Calculated properties

- β-Si₃N₄(0001) functionalized with NH₂ at 6.0/nm² and NH at 6.0/nm², gain peak (mostly the antisymmetric N-C stretch of CH3 bonded to N) in the infrared difference spectrum (after less before, reacting groups only, field normal to the surface, 20 cm-1 line width) of the step N-H* + HfCp(NMe2)3 → N-Hf(C5H5)(NMe2)2* + HNMe2, slab model with a cell area of 1.5 nm²: r²SCAN+rVV10 (remark: not checked against measurements; the product may have lower forms) IR intensity increase ΔI per cell, as one line of the same peak height 25 km/mol
- otherwise H-covered Si(001)-2×1, gain peak (mostly the antisymmetric deformation of CH3 bonded to Ge) in the infrared difference spectrum (after less before, reacting groups only, field normal to the surface, 20 cm-1 line width) of the step SiH3CH3(g) → SiH3* + CH3* (at the two atoms of one dimer (bare Ge and bare Ge)), 2.4 nm² cell: r²SCAN+rVV10 (remark: not checked against measurements; this method's intensities are noisy on Si and Ge, and weak ones by twofold or more; the product may have lower forms) IR intensity increase ΔI per cell, as one line of the same peak height 1.7 km/mol
- α-cristobalite SiO₂(101) slab bearing 4.9 single silanols (≡Si-OH) per square nanometer of surface, gain peak (mostly the antisymmetric C-H stretch of CH3 bonded to C) in the infrared difference spectrum (after less before, reacting groups only, field normal to the surface, 20 cm-1 line width) of the step O-H* + Mo(NtBu)2(NMe2)2 → O-Mo(NtBu)2(NMe2)* + HNMe2, slab model with a cell area of 1.6 nm²: r²SCAN+rVV10 (remark: not checked against measurements; the product may have lower forms) IR intensity increase ΔI per cell, as one line of the same peak height 30 km/mol
- germanium (100)-(2×1) surface with one OH group and one hydrogen atom per dimer and the groups lined up on one side of the row, gain peak (mostly the O-H stretch of OH bonded to Ge; the higher in wavenumber of 2 such) in the infrared difference spectrum (after less before, reacting groups only, field normal to the surface, 20 cm-1 line width) of the step O-H* + HfCl4 → O-HfCl3* + HCl, slab model with a cell area of 1.3 nm²: r²SCAN+rVV10 (remark: not checked against measurements; this method's intensities are noisy on Si and Ge, and weak ones by twofold or more; the product may have lower forms) IR intensity increase ΔI per cell, as one line of the same peak height 3.9 km/mol